DFT results

PBEsol gives Li3Al2NiO6 [C2/m] a V/N of 8.1 Å³ per atom.
LDA predicts that AlB3N4 [Pmm2] (remark: doubtful: it includes the strain energy of another functional's geometry) has a formation energy from the elements of -1.30 eV atom⁻¹.
PET-OMat-S+D3(BJ) (machine-learned potential) predicts that TaNbSb2 [Cc] has a transverse wave speed c$_{T}$ in a polycrystalline solid of 2.517 km/s and a θ$_{D}$ from the mean sound velocity of 304.4 K.
PBE gives Cr2 Fe10 Lu1 [Immm] a highest spin magnetic moment among all atomic sites of 2.350 μ_B.
PBEsol gives B2 N1 P1 [P3m1] a min. optical phonon freq. at Γ (imag. as negative) of 266.1 cm-1.
PBEsol predicts that Ge1 Li3 [Fm-3m] (on the lattice of In3Ge) has a mean carrier speed at the Fermi energy of 5.553 10⁵ m/s.
PET-OMat-S (machine-learned potential) gives Fe1 Mn1 Se2 [P-3m1] (-2.4% uniaxial strain along [0001], other dimensions held) an energy relative to the unstrained structure of 5.969 meV per atom and a tension-positive uniaxial stress of -4.898 GPa.
PBEsol predicts that an atomically thin sheet of MoCl$_{3}$ (molybdenum trichloride) (+2.4% biaxial strain in its plane) has an average nearest-neighbor distance of 2.388 angstrom, a thickness between the outermost atoms of 3.352 angstrom, a shortest center-to-vertex distance in the Mo coordination polyhedron of 2.356 angstrom and a maximum distance from Mo to its first-shell neighbors of 2.595 angstrom.